First-principles data

[DD-r²SCAN] monoclinic HfO2 in P21/c, C on O's site, in its lowest form at each charge (remark: not checked against measurements): charge-state -2 relaxation volume, Fermi level pinned to the valence band edge = 10.4 Å3, relaxation volume in charge state -2 with the Fermi level at the conduction band minimum = 7.9 Å3, dE_f/dε_∥ ((001) biaxial strain, tension positive, charge state -2, E_F = E_VBM) = -151 meV/%, formation energy strain slope, uniaxial tension ∥ [100], q = -2, E_F − E_VBM = 0 = -150 meV/%
[hybrid DFT (HSE06)] β-Si3N4, mercury on the silicon site (Hg_Si), lowest-energy structure taken separately for each charge (remark: not checked against measurements): relaxation volume in charge state 0 = 15.9 Å3
[DFT (PBEsol)] rock-salt TiC in Fm-3m, Sn on Ti's site (remark: not checked against measurements): trace of the relaxation volume tensor = 6.6 Å3, rate of change of formation energy with (001) in-plane biaxial tensile strain = -171 meV/%, ∂E_form/∂ε for [100] uniaxial loading with free lateral relaxation, tensile strain positive = -70 meV/%
[hybrid DFT (HSE06)] beta-Ga2O3 in #12, magnesium–fluorine complex (Mg_Ga–F_O), lowest-energy structure taken separately for each charge (remark: not checked against measurements): charge-state +1 relaxation volume, Fermi level pinned to the valence band edge = 4.9 Å3, relaxation volume in charge state +1 with the Fermi level at the conduction band minimum = 12.3 Å3